When a surface Co atom (bonded to H and 9 Co, and to C of the adsorbate; level with the adsorbate-free surface's top heavy atom; one of 2 alike) beside intact adsorbed (benzene)(1,3-cyclohexadiene)ruthenium on clean Co(0001) surface (adsorption density 1.19 nm⁻²) is calculated with r²SCAN ΔSCF on r²SCAN+rVV10 geometries (remark: its lab check passed, but had no case like this; partly dissociated, with a bond stretched by over 18%; its calibration, in a metal, may not carry over; about the mean of a spin-split line), the Co 2p3/2 binding energy (referenced to the Fermi level, calibrated to one measured line) is 778.35 eV.